Computed values

Within rev-vdW-DF2 with spin-orbit coupling, AbbA–CaaC–AbbA–BccB-stacked 4L GaSe (stacking written from the bottom layer up, anion sites capitalized) (remark: not checked against measurements) is found to have a valence band maximum relative to the vacuum above (at 0.11 of the way from Γ to K) of -5.428 eV, a share of the valence band maximum on layer 1 from the bottom of 14 %, a share of the valence band maximum on layer 2 from the bottom of 34 %, a share of the valence band maximum on layer 3 from the bottom of 36 %, a share of the valence band maximum on layer 4 from the bottom of 16 % and a conduction band minimum relative to the vacuum above (at Γ) of -4.421 eV.